| Compound | Space group | Theory | Result | expt. |
|---|---|---|---|---|
| LuYGa$_6$ | #194 | r2SCAN | ratio of the second-greatest to the greatest of the three principal plasma energies 0.86; share of sunlight that a flat surface absorbs 28 %; transmittance of daylight through a film 200 nm thick 0.00 %; plasmonic quality −ε1/ε2 at 555 nm 0.70; reflectance at 555 nm 73 %; contrast of the reflectance between polarisations at 555 nm 3 points | - |
| SrMgF$_4$ | #36 | r²SCAN+rVV10 | net moment 0.0 μB/atom | - |
| BaLaMgRuO$_6$ | #8 | r2SCAN | density 6.51 g/cm³; energy above competing phases 14 meV/atom; cohesive energy 5.75 eV/atom | - |
| CdC$_4$O$_4$ | #140 | HSE06 | calculated band gap 2.2 eV | - |
| Sc$_2$SbTe | #194 | r²SCAN, from the Fermi surface | mean plasma frequency 3.15 eV | - |
| Ag$_3$SnTe$_3$ | #148 | r2SCAN | density 7.06 g/cm³; energy above competing phases 34 meV/atom; cohesive energy 2.79 eV/atom; states at Fermi level 0.27 per eV per atom | - |
| c-BAs | - | Boltzmann equation in r²SCAN | share of the lattice thermal conductivity that is tunnelling between modes at 300 K by the Boltzmann equation in r2SCAN 0.04 %; ratio of the best direction's lattice thermal conductivity to the worst's at 300 K by the Boltzmann equation in r2SCAN 1.00; lattice thermal conductivity in its worst direction at 300 K by the Boltzmann equation in r2SCAN 1408.43 W/(m K); mean width of the phonons, as a share of their frequency, at 300 K by the Boltzmann equation in r2SCAN 0.03 %; mean lattice thermal conductivity in r2SCAN at 300 K 1408.0 W/(m K) | thermal conductivity = 1180 W/(m K) (zincblende, single crystal, 298 K, isotopically pure 11B, highest of many spots, time-domain thermoreflectance) |
| YFeSbO$_6$ | #5 | Boltzmann equation in r²SCAN | share of the lattice thermal conductivity that is tunnelling between modes at 300 K by the Boltzmann equation in r2SCAN 3.04 %; mean width of the phonons, as a share of their frequency, in r2SCAN at 300 K 1.6 % | - |